Simulation summary

Ba3SrPo4 (space group Pm-3m) | B1WC | calculated VBM–CBM gap 2.23 eV
ZnSnEu$_3$Te$_5$ (space group R3m), at 0.5 GPa | DFT-PBEsol (remark: doubtful) | density of states within about 0.2 eV of the Fermi energy 1.286 states/eV per atom
beta-PbO (space group Pbcm) | MGGAC (remark: doubtful) | hole effective mass m$_h$* harmonically averaged over directions 2.304 m0
Nb$_2$Pb$_2$O$_7$ (space group C2/m) | DFT-r2SCAN | m$_e$* 1.09 m0
Sc2AsPO6 (space group R3m) | DFT-HSE06 | mean atomic volume 14.5 Å³/atom
ordered Ge$_{0.2}$Si$_{0.8}$ (space group I4$_1$/amd) | DFT-HSE06 | calculated direct band gap 1.012 eV | polycrystalline shear modulus in the Voigt-Reuss-Hill approximation 66.53 GPa | isotropic Young's modulus in the Voigt–Reuss–Hill (VRH) scheme 161.2 GPa | C11 190.2 GPa | C12 30.82 GPa | C13 59.05 GPa [experiment: Ge0.2Si0.8 (alloy, Fd-3m): Young's modulus 141 GPa (polycrystal, n-type, spark plasma sintered, nanoindentation)]
Y$_2$C$_3$N$_6$ (space group C2/m) | DFT-HSE06 | mean atomic volume 12.7 Å³/atom
ordered Cs$_{0.5}$Rb$_{1.5}$Cd$_2$OS$_2$ (space group P1) | DFT-HSE06 | calculated direct band gap 2.773 eV
RhIr$_3$La$_2$Ge$_4$ (space group P-4m2), at 5 GPa | BLYP (remark: doubtful: the k-mesh, or the interpolation on it, may be too coarse) | density of states within about 0.2 eV of the Fermi energy 0.557 states/eV per atom
Ta3W3Mo2 (space group Immm) | PET-OMat-S (machine-learned potential) | mean atomic volume 16.8 Å³/atom
La2Au2Cu (space group C2/m) | PET-MAD-S 1.6 (machine-learned potential) | heat of formation -0.68 eV atom⁻¹
Al$_5$InP$_5$Sb (space group Cm) | DFT-r2SCAN | mean atomic volume 22.6 Å³/atom